## a-In–Ga–Zn–O with cation ratio In:Ga:Zn = 2:1:2, In atom (bonded to 6 O; to 5 O without the defect; 3.87 Å from the defect) at interstitial H (charge -1; as H on metal; nearest metals In at 1.9 Å, In at 2.0 Å, Zn at 3.1 Å, Zn at 3.2 Å and In at 3.3 Å)
DFT-r2SCAN results
remark: not checked against measurements; a learned potential made the glass; the structure isn't a minimum in HSE06; usually not the lowest form at this charge; without the cell's charged background, about 0.2 eV higher per unit of positive charge; with the core hole its sign may differ
initial-state In 1s binding-energy shift (relative to its element's mean in the defect-free film): 0.09 eV
initial-state In 1s binding-energy shift (relative to the same atom without the defect): -0.18 eV

## InGaZnO4 (amorphous), In atom (bonded to 5 O; 3.91 Å from the defect) at interstitial H (charge -1; as a hydroxyl; nearest metals Zn at 2.2 Å, Ga at 2.2 Å, Ga at 2.6 Å, Zn at 2.8 Å and In at 3.1 Å)
DFT-r2SCAN results
remark: not checked against measurements; a learned potential made the glass; metals trap two of the electrons, and in HSE06 such forms are almost never as stable as charge +1; includes a lasting rearrangement of the glass; without the cell's charged background, about 0.2 eV higher per unit of positive charge; with the core hole its sign may differ
initial-state In 1s binding-energy shift (relative to its element's mean in the defect-free film): 0.29 eV
initial-state In 1s binding-energy shift (relative to the same atom without the defect): -0.10 eV

## a-In–Ga–Zn–O with cation ratio In:Ga:Zn = 3:1:1, In atom (neighbours O at 2.03, 2.04, 2.08 and 2.12 Å; nearest metal In at 3.22 Å; 2.35 Å from the defect) at an O vacancy (charge +2; the missing O was bonded to 4 In; nearest metals In at 2.4 Å, Ga at 2.4 Å, In at 2.6 Å, In at 2.7 Å and In at 2.7 Å)
DFT-r2SCAN results
remark: not checked against measurements; a learned potential made the glass; the structure isn't a minimum in HSE06; without the cell's charged background, about 0.2 eV higher per unit of positive charge; with the core hole its sign may differ
initial-state In 1s binding-energy shift (relative to its element's mean in the defect-free film): 0.85 eV
initial-state In 1s binding-energy shift (relative to the same atom without the defect): 0.72 eV

## amorphous In-Ga-O with In:Ga = 3:1, In atom (bonded to 5 O; 2.88 Å from the defect) at interstitial H (charge +1; as a hydroxyl; nearest metals In at 2.8 Å, Ga at 2.9 Å, In at 2.9 Å, In at 3.1 Å and In at 3.1 Å)
DFT-r2SCAN results
remark: not checked against measurements; a learned potential made the glass; includes a lasting rearrangement of the glass; without the cell's charged background, about 0.2 eV higher per unit of positive charge; with the core hole its sign may differ
initial-state In 1s binding-energy shift (relative to its element's mean in the defect-free film): 0.46 eV
initial-state In 1s binding-energy shift (relative to the same atom without the defect): 0.05 eV

## a-In–Ga–Zn–O with cation ratio In:Ga:Zn = 3:1:2, In atom (bonded to 5 O; 2.57 Å from the defect) at interstitial H (charge +1; as a hydroxyl; nearest metals Zn at 2.3 Å, Zn at 2.3 Å, In at 2.6 Å, In at 2.9 Å and In at 3.0 Å)
DFT-r2SCAN results
remark: not checked against measurements; a learned potential made the glass; without the cell's charged background, about 0.2 eV higher per unit of positive charge; with the core hole its sign may differ
initial-state In 1s binding-energy shift (relative to its element's mean in the defect-free film): 0.23 eV
initial-state In 1s binding-energy shift (relative to the same atom without the defect): 0.25 eV

## a-In–Ga–Zn–O with cation ratio In:Ga:Zn = 2:1:1, In atom (bonded to 5 O; 3.30 Å from the defect) at interstitial H (charge -1; as H on metal; nearest metals Zn at 1.7 Å, Zn at 1.7 Å, In at 2.5 Å, Ga at 3.0 Å and Zn at 3.2 Å)
DFT-r2SCAN results
remark: not checked against measurements; a learned potential made the glass; usually not the lowest form at this charge; without the cell's charged background, about 0.2 eV higher per unit of positive charge; with the core hole its sign may differ
initial-state In 1s binding-energy shift (relative to its element's mean in the defect-free film): 0.00 eV
initial-state In 1s binding-energy shift (relative to the same atom without the defect): 0.03 eV

## amorphous In-Zn oxide (In:Zn = 5:1), In atom (bonded to 6 O; 3.26 Å from the defect) at interstitial H (charge +1; as a hydroxyl; nearest metals In at 2.4 Å, Zn at 2.5 Å, In at 2.6 Å, Zn at 2.9 Å and In at 3.2 Å)
DFT-r2SCAN results
remark: not checked against measurements; a learned potential made the glass; without the cell's charged background, about 0.2 eV higher per unit of positive charge; with the core hole its sign may differ
initial-state In 1s binding-energy shift (relative to its element's mean in the defect-free film): -0.07 eV
initial-state In 1s binding-energy shift (relative to the same atom without the defect): 0.10 eV

## a-In–Ga–Zn–O with cation ratio In:Ga:Zn = 10:1:1, In atom (bonded to 5 O; to 6 O without the defect; 2.62 Å from the defect) at an O vacancy holding two H (charge +2; as one H on metal and a hydroxyl; the missing O was bonded to 3 In and 1 Zn; nearest metals In at 1.9 Å, In at 2.3 Å, Zn at 2.6 Å, In at 2.8 Å and In at 3.4 Å)
DFT-r2SCAN results
remark: not checked against measurements; a learned potential made the glass; without the cell's charged background, about 0.2 eV higher per unit of positive charge; with the core hole its sign may differ
initial-state In 1s binding-energy shift (relative to its element's mean in the defect-free film): -0.02 eV
initial-state In 1s binding-energy shift (relative to the same atom without the defect): -0.01 eV

## a-In–Ga–Zn–O with cation ratio In:Ga:Zn = 4:1:1, In atom (bonded to 4 O; to 5 O without the defect; 2.38 Å from the defect) at an O vacancy (charge 0; the missing O was bonded to 2 In, 1 Ga and 1 Zn; nearest metals Ga at 1.3 Å, In at 2.0 Å, In at 2.4 Å, Zn at 2.5 Å and In at 3.5 Å)
DFT-r2SCAN results
remark: not checked against measurements; a learned potential made the glass; with the core hole its sign may differ
initial-state In 1s binding-energy shift (relative to its element's mean in the defect-free film): 0.44 eV
initial-state In 1s binding-energy shift (relative to the same atom without the defect): 0.34 eV

## a-In–Ga–Zn–O with cation ratio In:Ga:Zn = 2:2:1, In atom (bonded to 5 O and 1 H; to 6 O without the defect; 1.98 Å from the defect) at interstitial H (charge -1; as H on metal; nearest metals In at 1.9 Å, In at 2.0 Å, Ga at 2.8 Å, Ga at 3.0 Å and In at 3.3 Å)
DFT-r2SCAN results
remark: not checked against measurements; a learned potential made the glass; usually not the lowest form at this charge; without the cell's charged background, about 0.2 eV higher per unit of positive charge; with the core hole its sign may differ
initial-state In 1s binding-energy shift (relative to its element's mean in the defect-free film): -0.18 eV
initial-state In 1s binding-energy shift (relative to the same atom without the defect): -0.15 eV

## amorphous In-Zn-O with In:Zn = 1:1, In atom (with a share of the trapped electrons; neighbours O at 2.17, 2.20, 2.21, 2.21 and 2.37 Å; nearest metal In at 2.87 Å; 4.89 Å from the defect) at interstitial H (charge -1; as a hydroxyl; nearest metals Zn at 2.5 Å, Zn at 2.6 Å, Zn at 2.7 Å, In at 2.8 Å and Zn at 3.0 Å)
DFT-r2SCAN results
remark: not checked against measurements; a learned potential made the glass; it may ionize in a larger cell; metals trap two of the electrons, and in HSE06 such forms are almost never as stable as charge +1; includes a lasting rearrangement of the glass; without the cell's charged background, about 0.2 eV higher per unit of positive charge; with the core hole its sign may differ
initial-state In 1s binding-energy shift (relative to its element's mean in the defect-free film): 0.05 eV
initial-state In 1s binding-energy shift (relative to the same atom without the defect): 0.31 eV

## amorphous In-Ga-O with In:Ga = 2:1, In atom (bonded to 6 O; 3.63 Å from the defect) at interstitial H (charge -1; as H on metal; nearest metals In at 1.9 Å, In at 1.9 Å, In at 2.8 Å, In at 3.0 Å and In at 3.3 Å)
DFT-r2SCAN results
remark: not checked against measurements; a learned potential made the glass; usually not the lowest form at this charge; includes a lasting rearrangement of the glass; without the cell's charged background, about 0.2 eV higher per unit of positive charge; with the core hole its sign may differ
initial-state In 1s binding-energy shift (relative to its element's mean in the defect-free film): 0.51 eV
initial-state In 1s binding-energy shift (relative to the same atom without the defect): 0.01 eV

## amorphous In-Ga oxide (In:Ga = 1:1), In atom (bonded to 6 O; 2.72 Å from the defect) at interstitial H (charge +1; as a hydroxyl; nearest metals Ga at 2.5 Å, Ga at 2.6 Å, In at 2.7 Å, In at 3.0 Å and In at 3.0 Å)
DFT-r2SCAN results
remark: not checked against measurements; a learned potential made the glass; without the cell's charged background, about 0.2 eV higher per unit of positive charge; with the core hole its sign may differ
initial-state In 1s binding-energy shift (relative to its element's mean in the defect-free film): 0.00 eV
initial-state In 1s binding-energy shift (relative to the same atom without the defect): 0.41 eV

## a-In–Ga–Zn–O with cation ratio In:Ga:Zn = 1:3:6, In atom (with a share of the trapped electrons; neighbours O at 2.11, 2.24, 2.30 and 2.32 Å; nearest metal Zn at 2.89 Å; 1.76 Å from the defect) at an O vacancy (charge 0; the missing O was bonded to 1 In, 1 Ga and 1 Zn; nearest metals Ga at 1.7 Å, In at 1.8 Å, Zn at 2.5 Å, Zn at 3.3 Å and Zn at 3.5 Å)
DFT-r2SCAN results
remark: not checked against measurements; a learned potential made the glass; with the core hole its sign may differ
initial-state In 1s binding-energy shift (relative to its element's mean in the defect-free film): 0.38 eV
initial-state In 1s binding-energy shift (relative to the same atom without the defect): 0.47 eV

## a-In–Ga–Zn–O with cation ratio In:Ga:Zn = 5:1:6, In atom (bonded to 4 O and 1 H; to 4 O without the defect; 1.98 Å from the defect) at interstitial H (charge -1; as H on metal; nearest metals Zn at 1.9 Å, In at 2.0 Å, In at 2.2 Å, Zn at 3.2 Å and Ga at 3.3 Å)
DFT-r2SCAN results
remark: not checked against measurements; a learned potential made the glass; usually not the lowest form at this charge; without the cell's charged background, about 0.2 eV higher per unit of positive charge; with the core hole its sign may differ
initial-state In 1s binding-energy shift (relative to its element's mean in the defect-free film): 0.29 eV
initial-state In 1s binding-energy shift (relative to the same atom without the defect): -0.28 eV

## amorphous In-Ga-Zn oxide (In:Ga:Zn = 4:2:3), In atom (bonded to 4 O and 1 H; to 4 O without the defect; 2.18 Å from the defect) at interstitial H (charge -1; as H on metal; nearest metals In at 1.8 Å, In at 2.2 Å, Zn at 2.4 Å, In at 2.5 Å and In at 3.1 Å)
DFT-r2SCAN results
remark: not checked against measurements; a learned potential made the glass; usually not the lowest form at this charge; without the cell's charged background, about 0.2 eV higher per unit of positive charge; with the core hole its sign may differ
initial-state In 1s binding-energy shift (relative to its element's mean in the defect-free film): -0.14 eV
initial-state In 1s binding-energy shift (relative to the same atom without the defect): -0.17 eV